Calculations on a (11-20)-oriented surface of Sr-Rh-Zn-In compound SrRhZnIn (R3m) (8.8-Å-thick slab) with HSEsol yield an electronic DOS in a window of about ±0.2 eV centered on the Fermi energy of 0.552 states/eV per atom.
With DFT (PBEsol), we obtain for a (100)-oriented surface of Zr2TaGe2 (zirconium tantalum germanide) (P4/mbm) (6.9-Å-thick slab) an electronic DOS in a window of about ±0.2 eV centered on the Fermi energy of 1.050 states/eV per atom.
Calculations on a (101)-oriented surface of Y-Ag compound Y5Ag (P4/mmm) (13.6-Å-thick slab) with SOGGA yield an electronic DOS in a window of about ±0.2 eV centered on the Fermi energy of 1.604 states/eV per atom.
Calculations on a (110)-oriented surface of V-Cr-Ru compound V3Cr2Ru (P4/mmm) (8.2-Å-thick slab) with DFT (PBEsol) yield an electronic DOS in a window of about ±0.2 eV centered on the Fermi energy of 1.044 states/eV per atom.
With r2SCAN meta-GGA, we obtain for RhCu (I41/amd) an electronic DOS in a window of about ±0.2 eV centered on the Fermi energy of 1.245 states/eV per atom and an average electron speed at the Fermi level of 2.310 10⁵ m/s.
Calculations on a (11-20)-oriented surface of Mg-Zn-Ga compound MgZnGa (P-6m2) (13.0-Å-thick slab) with DFT (PBEsol) yield an electronic DOS in a window of about ±0.2 eV centered on the Fermi energy of 0.387 states/eV per atom.
With HSE06 hybrid DFT, we obtain for a (100)-oriented surface of Hf5N4 (hafnium nitride) (I4/m) (7.1-Å-thick slab) an electronic DOS in a window of about ±0.2 eV centered on the Fermi energy of 0.420 states/eV per atom.
Calculations on SrRuIrSi2 (strontium ruthenium iridium silicide) (I-4m2) with DFT-LDA yield an electronic DOS in a window of about ±0.2 eV centered on the Fermi energy of 0.433 states/eV per atom.
With DFT (PBEsol), we obtain for MgPtPdGe (F-43m) an electronic DOS in a window of about ±0.2 eV centered on the Fermi energy of 0.416 states/eV per atom and an average electron speed at the Fermi level of 6.832 10⁵ m/s.
Calculations on a (001)-oriented surface of Au-Ag-In compound Au3Ag2In (P2/m) (12.8-Å-thick slab) with TM (remark: doubtful: the k-mesh, or the interpolation on it, may be too coarse) yield an electronic DOS in a window of about ±0.2 eV centered on the Fermi energy of 0.276 states/eV per atom.
Calculations on the Ti-W-Zn compound Ti3W2Zn (P4/mmm) with HLE17 yield an electronic DOS in a window of about ±0.2 eV centered on the Fermi energy of 1.279 states/eV per atom.
Calculations on a (11-20)-oriented surface of Sr2FeAuO6 (strontium iron gold oxide) (R-3) (8.4-Å-thick slab) with DFT (PBEsol) (remark: not the ground state) yield an electronic DOS in a window of about ±0.2 eV centered on the Fermi energy of 0.399 states/eV per atom, a DOS spin polarization near E_F of 72.51 % and a maximum spin magnetic moment on a single atom of 2.237 Bohr magnetons.